Within ωB97M-V//ωB97X-D3(BJ), the dissociation of gaseous HfCl4(C2H4)⁻ into HfCl4⁻ and C2H4 (remark: not checked against measurements) is found to have a dissociation energy at 0 K of 1.02 eV.
the gas-phase dissociation CuCl(OH)⁺ → CuCl + OH⁺ was studied in ωB97M-V//ωB97X-D3(BJ) (remark: not checked against measurements; the double hybrid and the other functionals disagree; unsure, as CCSD(T) disagrees; a ground state's spin is unsure), where its dissociation energy at 0 K equals 4.72 eV.